Calculated properties

formula	symmetry	case	functional	remark	result
Rb2Zr2O5	P4/mmm, No. 123	-	PBE	-	calculated smallest direct gap 1.988 eV
Ga4PAs3	R3m, No. 160	+1% isotropic strain within the (0001) plane	PBE	-	strain normal to the (0001) plane -0.408 %
NaBiS2 (sodium bismuth sulfide)	R-3m, No. 166	-	PBE+D3(BJ)	-	formation energy -0.89 eV/atom
CuSiSb2	P4/mmm	-	PBEsol	doubtful	mean Fermi velocity 10.04 10⁵ m/s
CuPt-ordered In2PAs	-	-	PET-OMat-S (machine-learned potential)	-	volume 28.0 Å³/atom
MgAgP	Pnma, No. 62	+1.5% isotropic strain within the (001) plane	CHGNet 0.3.0+D3(BJ) (machine-learned potential)	-	volume 17.2 Å³/atom
BaSmMnO4	Aem2, No. 39	-	PBE+U	-	formation energy -2.95 eV/atom
InAl2Sb3	Imm2	-	PBEsol	-	calculated band gap 0.61 eV
Hf3ZrO8	I-42m, No. 121	-	PBE	-	calculated smallest direct gap 4.456 eV
Zr3NbTi4Si8	Pmm2, No. 25	+0.8% isotropic strain within the (010) plane	PBE	-	volume 16.2 Å³/atom
hexagonal lanthanum oxide	P-3m1, No. 164	-	PBE	-	shear modulus (Hill average) 37.13 GPa; Young's modulus (Hill average) 100.6 GPa; elastic constant C11 198.2 GPa; elastic constant C12 118.0 GPa; elastic constant C13 77.65 GPa
Mn (manganese)	Im-3m, No. 229	-	PBEsol	doubtful	energy relative to the fcc structure 87.19 meV/atom
CoPt2Ni2Si4	P3m1	+0.5% uniaxial strain along [0001]	PBE	-	volume 14.4 Å³/atom
CrMoCN	P-6m2	at 8 GPa	PBEsol	-	change in volume -2.064 %
Nb2WMoS8	Pmm2, No. 25	-2% isotropic strain within the (010) plane	r2SCAN+D3(BJ)	-	longest distance from W to its first shell of neighbours 2.407 Å; strain normal to the (010) plane 0.472 %
ScTaAs2Cl2	P2/m, No. 10	-	PBE	doubtful: it includes the strain energy of another functional's geometry	formation energy -0.70 eV/atom